Within r²SCAN, an O atom (neighbours In at 2.05 Å (which has 5 O), In at 2.10 Å (6 O), In at 2.19 Å (6 O); H at 2.28 Å; 2.28 Å from the defect) at interstitial H (charge -1; as H on metal; nearest metals In at 1.9 Å, In at 2.0 Å, In at 2.2 Å, In at 3.2 Å and Zn at 3.3 Å) in In-Zn-O in the amorphous phase (In:Zn at. ratio 5:1) (remark: not checked against measurements; a learned potential made the glass; usually not the lowest form at this charge; without the cell's charged background, about 0.2 eV higher per unit of positive charge; with the core hole its sign may differ) is found to have an O 1s BE shift (initial state only) vs. mean O BE of the defect-free film of -0.53 eV and a change in the atom's initial-state O 1s binding energy on introducing the defect of -0.93 eV.
Within HSE06, a magnesium–arsenic defect pair (Mg_Si–As_Si) in alpha-quartz silicon dioxide (charge 0, spin 1/2, about C1 symmetry, nucleus: O with 2 Si at 1.61 to 1.62 Å, 2.62 Å from the atom with the most spin) (remark: HSE06, which gave the structure, may spread the hole too far) is found to have an atomic p spin population ρ_p (PAW sphere) of 0.013 electrons.
Within scalar-relativistic LDA, an isolated neutral Ni–Ta atom pair (lowest state identified, atoms colliding head-on, vs. initial relative kinetic energy) (remark: not checked against measurements; lacks spin-orbit coupling, which matters here) is found to have a r_min(E = 1 eV) of 1.581 Å, a r_min(E = 3 eV) of 1.531 Å, a r_min(E = 10 eV) of 1.418 Å, a r_min(E = 30 eV) of 1.259 Å and a r_min(E = 100 eV) of 1.047 Å.
the perovskite phase of PbZrO₃ (space group R3c, zero stress, pseudocubic axes with a ≤ b ≤ c) was studied in PBEsol on r²SCAN+rVV10 geometries (remark: not checked against measurements), where its average BEC of Pb along a equals 3.48 e, its ⟨Z*_bb⟩ of Pb equals 3.48 e, its mean Born effective charge Z*_cc of Pb equals 3.47 e, its average BEC of Zr along a equals 5.80 e, its ⟨Z*_bb⟩ of Zr equals 5.80 e and its mean Born effective charge Z*_cc of Zr equals 5.80 e.
Within r²SCAN+rVV10, 2D SnSe (monolayer, SnS prototype) (relaxed from an initially polar configuration at a biaxial strain of -2%) (remark: not checked against measurements) is found to have a 2D stress σ along the armchair direction (σ > 0 for tension) of -0.80 N/m and a σ_zigzag (2D, tension positive) of -1.24 N/m.
The band of the rock of GeH2 bonded to Ge and Si (mixed with the rock of GeH2 bonded to Ge; motion of the slab's own bonds; one mode per cell) at the reacting site after the step Ge2H6(g) → Ge2H5* + H* (at neighbouring atoms of two dimers in one row (bare Si and bare Si)) on clean Si(001)-(2×1) surface (supercell cross-section 2.4 nm²) was studied in PBEsol (remark: not checked against measurements; the product may have lower forms; less sure, as it couples to atoms that were held), where its IR intensity per cell with the field normal to the surface equals 0.0 km/mol.
Within r²SCAN+SOC + Boltzmann transport with a constant mean free path, PtPb2 [I4/mcm] (r2SCAN structure) (remark: the same calculation in r2SCAN missed its lab check; the mean Hall coefficient's sign depends on the scattering that is assumed) is found to have an apparent carrier concentration from the magnitude of the mean Hall coefficient at 295 K of 3.88 ×10²² cm⁻³ and a Hall mobility per nm of mean free path at 295 K of 1.04 cm²/(V s).
Mg substituting for one Nb atom in the first layer of the Nb(110) surface was studied in rev-vdW-DF2 (remark: this method missed its lab check on pure metals), where its substitutional formation energy E_form (Mg supplied by solid magnesium, Nb removed to solid niobium) equals -0.18 eV and its impurity segregation energy, E(this site) − E(same site type 4.6 Å deep) equals -1.01 eV.
an unsupported 8-cation-layer HfO₂ (100) slab cleaved from the tetragonal P42/nmc phase (Miller indices referred to a 3.6 × 3.6 × 5.2 Å cell, 5 H₂O adsorbed per 37 Å² surface cell on each side) was studied in LDA on r²SCAN+rVV10 geometries (remark: not checked against measurements; it may have no barrier to the lower form; some molecules are loosely bound and turn easily; sensitive to the arrangement of H; only metastable), where its abs(E_vac(top face) − E_vac(bottom face)) equals 0.00 eV.
the reaction cyclo[CH2CH2CH2CH2CH2]* → cyclo[CH2CH2CH2CH2CH]* + H* on Ir(211) was studied in RPBE//rev-vdW-DF2 (remark: the reactant is unbound in this method, so this means little), where its activation barrier relative to the adsorbed reactant equals 0.67 eV.
wurtzite GaN with Li on 12.5% of the cation sites and Hf on 25% of the cation sites (stress-free, one quasi-random Ga30Hf12Li6N48 cell, single domain) was studied in HSE06 (remark: the same calculation in r2SCAN+rVV10 missed its lab check), where its piezo coefficient d33 equals 30.6 pm/V, its piezo coefficient d31 equals -9.8 pm/V, its piezo coefficient d15 equals -2.1 pm/V and its thin-film piezoelectric coefficient d33,f along c, substrate-clamped equals 17.31 pm/V.
Within RPBE, C at the Cu(111)/3C-SiC(111) coincidence interface with Si-terminated SiC (areal solute density 1/0.72 nm⁻², commensurate 13:9 surface cells, θ = 13.9°, ε(SiC) = -1.4%, -1.4%) (remark: not checked against measurements; an idealized interface, with no sites tried inside the SiC) is found to have a ΔE_seg for the lowest-energy segregation site, bulk Cu interstitial reference (negative = attractive) of -0.40 eV.
Within HSE06 on r²SCAN geometries, an In atom (neighbours O at 2.01, 2.06, 2.19, 2.20 and 2.40 Å; nearest metal In at 3.17 Å; 3.94 Å from the defect) at an O vacancy holding two H (charge +1; as one H on metal and a hydroxyl; the missing O was bonded to 2 In and 1 Ga; nearest metals Ga at 1.9 Å, In at 2.4 Å, In at 2.5 Å, Zn at 3.2 Å and Zn at 3.7 Å) in amorphous mixed oxide of indium, gallium and zinc in the atomic proportions 5:1:6 (remark: not checked against measurements; a learned potential made the glass; this method's Ga and In couplings were 30 to 70% too small in two measured radicals; the isotropic part lacks core polarization; this form is never the stable one in HSE06) is found to have a ¹¹⁵In isotropic hyperfine coupling constant of 77.5 MHz, a ¹¹⁵In hyperfine interaction along the principal axis of weakest coupling of 75.3 MHz, a principal hyperfine parameter A_ii of ¹¹⁵In (second largest in magnitude) of 75.9 MHz and an A_max(¹¹⁵In) (hyperfine principal value of largest magnitude) of 81.2 MHz.
The reaction Ga* + 3 F* + 3 Al(CH3)3(g) → Ga(CH3)3(g) + 3 AlF(CH3)2(g) at the added Ga atom (originally bonded to 6 F) on GaF₃ (011̄2) with one GaF₃ unit added (2.01 nm^2 surface supercell) was studied in RPBE//r²SCAN+rVV10 (remark: r2SCAN+rVV10 missed its lab check on which materials etch), where its overall energy of reaction per atom etched equals -2.37 eV.
Within scalar-relativistic MP2, an isolated neutral Ne–K atom pair (lowest electronic state found, classical scattering, repulsive part of the potential, vs. center-of-mass energy) (remark: not checked against measurements) is found to have a cross section for momentum transfer at an energy of 100 eV of 2.62 Å², a cross section for momentum transfer at an energy of 300 eV of 1.38 Å², a cross section for momentum transfer at an energy of 1000 eV of 0.643 Å² and a cross section for momentum transfer at an energy of 3000 eV of 0.257 Å².
a regular Si-Si bond with added 2 F near the interface of SiO2 on Si(001) (model 2) (1.9 Å from interface 1 on the Si side) was studied in TASK (remark: one site in one model; one charge is only metastable; the defect moves or rebonds away from this site; the same calculation in HSE06 missed its lab check), where its thermodynamic transition level ε(+1/0) relative to the Si valence band maximum equals -3.71 eV.
An In atom (neighbours O at 2.05, 2.10, 2.17, 2.17 and 2.26 Å; nearest metal Ga at 3.27 Å; 2.71 Å from the defect) at interstitial H (charge +1; as a hydroxyl; nearest metals In at 2.7 Å, In at 2.7 Å, In at 2.9 Å, Ga at 2.9 Å and In at 3.0 Å) in In-Ga-O in the amorphous phase (In:Ga at. ratio 1:1) was studied in LAK on r²SCAN geometries (remark: such values missed their lab check, which had only other elements; a learned potential made the glass), where its ¹¹⁵In nuclear quadrupole coupling constant (C_Q) equals 205 MHz and its EFG asymmetry parameter η equals 0.87.
Within RPBE, Al substituting for Co at the coincidence interface of Si-terminated CoSi2(111) with Ru(0001) (areal solute density 1/0.86 nm⁻², commensurate 7:13 surface cells, θ = 5.2°, ε(Ru) = 2%, 2%) (remark: the same calculation in r2SCAN missed its lab check; an idealized interface, with no sites tried inside the Ru; the conductor would break within itself first) is found to have a solute-induced change in the work of separation per solute atom in the Rice-Wang model, solute on the Ru side after fracture (negative = embrittling) of 0.62 eV.
Within rev-vdW-DF2//r²SCAN+rVV10, tetrakis(ethylmethylamido)hafnium adsorbed on a full inhibitor layer of bis(dimethylamino)dimethylsilane (bound by SiMe2(NMe2)2 → SiC6H17N2* + ½ H2; 1.9 per nm²) on clean Ru(0001) surface (simulation cell cross-section 1.57 nm²) (remark: not checked against measurements) is found to have a ΔE_ads for the molecularly adsorbed state (negative = stable) of -0.68 eV.
Within r²SCAN+rVV10, vacancy-compensated Sc-doped Pca2₁ HfO₂, Sc on 6.25% of cation sites and vacancies on 1.56% of O sites (biaxially strained (+1%) (001) film, one Hf₃₀Sc₂O₆₃ special quasi-random supercell, monodomain state, direction 1 the long axis and direction 3 the polar axis, with P measured from fluorite) (remark: not checked against measurements) is found to have a C44 of 89 GPa, a C55 of 84 GPa and a C66 of 119 GPa.
Within DD-r²SCAN, a vacancy–phosphorus defect pair (V_C–P_Si) in 3C-silicon carbide (minimum-energy configuration at every charge state) (remark: not checked against measurements) is found to have a lowest principal elastic dipole moment at charge +1 and E_F = E_v (positive sign: defect expands the lattice) of -12.2 eV, an intermediate principal value of the elastic dipole tensor (positive = expansive) for charge state +1, Fermi level at the VBM of -12.2 eV and a largest eigenvalue of the defect force-dipole tensor at charge +1, with the Fermi level at the valence band edge (positive when the defect expands the lattice) of 15.4 eV.
Within ωB97M-V//PBE0-D3(BJ), the gas-phase reaction GeH3(OiPr) → GeH4 + Me2CO (remark: not checked against measurements) is found to have a ΔH_298K for the reaction of 63.1 kJ mol⁻¹, a reaction Gibbs free energy at 298 K and 1 bar of 20 kJ mol⁻¹, a reaction Gibbs free energy at 500 K and 1 bar of -10 kJ mol⁻¹ and a reaction Gibbs free energy at 700 K and 1 bar of -39 kJ mol⁻¹.
Within r²SCAN+rVV10, (0001)-oriented wurtzite AlN between shorted (110)-oriented tungsten electrodes (6 cation planes thick, bcc W strained to fit the film, abrupt single-domain model, at the interface that the polarization points toward) (remark: not checked against measurements) is found to have an Al(film)–W(electrode) contacts per unit interface area of 26.4 per nm², a min. contact length (film Al to electrode W) of 2.74 Å and an average Al(film)–W(electrode) contact distance of 3.02 Å.
the dangling orbital on indium coordinated by two As and one O in the vicinity of the interface that HfO₂ forms with the In-terminated (001) surface of InAs (0.3 Å into the InAs from interface 1, the upper cation-terminated (001) face of InAs against HfO2, total charge 0, reaction: In• + HF → In-F + H) was studied in r²SCAN (remark: one path at one site in one model; the released atom ends up bonded, not free; not checked against measurements), where its forward barrier height equals 0.40 eV, its E_a,rev equals 0.80 eV and its reaction energy ΔE_r (E_FS − E_IS) equals -0.40 eV.
Within r²SCAN+rVV10 on rescaled rev-vdW-DF2 geometries, Cu in place of one Si atom in the top plane of the Mo/Si-terminated tetragonal MoSi2(110) surface (remark: the same calculation in rev-vdW-DF2 missed its lab check on pure metals; reference state: run without spin, though it may be magnetic) is found to have an impurity segregation energy, E(this site) − E(same site type 4.5 Å deep) of -1.29 eV.
Within a collision-limit estimate on ωB97M(2)//PBE0-D3(BJ), the gas-phase reaction Cr(C6H6)2 → Cr(C6H6) + C6H6 (remark: not checked against measurements; far from the other functionals) is found to have a log10 of an upper bound on the high-pressure rate constant in s⁻¹ at 200 °C of -22.5, a log10 of an upper bound on the high-pressure rate constant in s⁻¹ at 300 °C of -14.8 and a log10 of an upper bound on the high-pressure rate constant in s⁻¹ at 400 °C of -9.4.
Within ωB97M-V//ωB97X-D3(BJ), gaseous ReO(OMe)⁺ (cation of: methoxooxorhenium) is found to have a ground-state spin multiplicity (2S + 1) of 4.
Within r²SCAN, Si-substituted Pca2₁ Hf₀.₅Zr₀.₅O₂, 6.25% of cation sites (biaxially strained (-2%) (111) film, one Hf₁₅Zr₁₅Si₂O₆₄ special quasi-random supercell, monodomain state, direction 1 the long axis and direction 3 the polar axis, with P measured from fluorite) (remark: not checked against measurements) is found to have a C11 of 301 GPa, a C22 of 396 GPa, a C33 of 388 GPa, a C23 of 146 GPa, a C13 of 95 GPa and a C12 of 135 GPa.
Within HSE06 ΔSCF on r²SCAN+rVV10 geometries, a Cl atom (bonded to Hf, and to Si of the surface; one of 3 alike) of intact adsorbed HfCl4 on bare (0001) β-Si₃N₄ (coverage = 0.67/nm2) (remark: not checked against measurements; the surface is metastable, as it has a lower form; partly dissociated, with a bond stretched by over 18%) is found to have a Cl 2p3/2 XPS chemical shift referenced to the Cl atom bonded to Hf in the free HfCl₄ molecule of -0.83 eV.
A hydrogen–fluorine defect pair (Hᵢ–F_O) in sinoite (disilicon dinitride oxide) (charge -1, spin 1/2, about Cs symmetry, nucleus: F with 2 Si at 1.90 to 1.94 Å, part of the defect, 1.9 Å from the atom with the most spin) was studied in PBEsol on HSE06 geometries (remark: this charge is never the stable one; in a test radical the isotropic part was over 25% off the all-electron value), where its ¹⁹F isotropic hfc constant equals 241 MHz and its ¹⁹F dipolar hyperfine coupling T (A∥ = A_iso + 2T) equals 124 MHz.
Within r²SCAN, an O atom (bonded to 1 In and 3 Zn at 1.94 to 2.42 Å) in amorphous In-Zn oxide (In:Zn = 1:5) (defect-free, quenched sample 1) (remark: such values missed their lab check; a learned potential made the glass) is found to have a ¹⁷O quadrupolar coupling constant C_Q of 3.95 MHz and an EFG asymmetry parameter η of 0.55.
CHCCHCHCCHO* dissociation into CHCCHCHC* and HCO* on W(110) was studied in RPBE//rev-vdW-DF2 (remark: not checked against measurements), where its reaction energy with each species adsorbed separately equals -0.47 eV.